Simulation summary

Formula & System & Theory & Remark & per-cell gain in infrared absorption intensity, given as that of one equally tall line [km/mol] \\
\hline
hydroxylated α-quartz SiO2(10-10) with 7.6 vicinal Si–OH per nm² & gain peak (mostly the antisymmetric deformation of CH3 bonded to Si) in the infrared difference spectrum (after less before, reacting groups only, field normal to the surface, 20 cm-1 line width) of the step O-H* + SiMe3(NMe2) → O-SiMe3* + HNMe2, 1.3 nm² surface cell & r2SCAN+rVV10 & not checked against measurements; the product may have lower forms & 8.5 \\